(100) HfF4 surface, top Hf atom (originally bonded to 6 F) carrying 2 NH2 (the surface has 2 F fewer), lateral cell area of 1.52 nm² | r²SCAN+rVV10 | Bader net atomic charge (NAC) of Hf: 2.76 e | total ligand charge by Bader partitioning: -1.09 e | outward displacement of the Hf atom: 0.03 angstrom | shortest bond length between the Hf atom and the surface: 2.02 angstrom | remaining back-bond count of the Hf atom to the surface: 4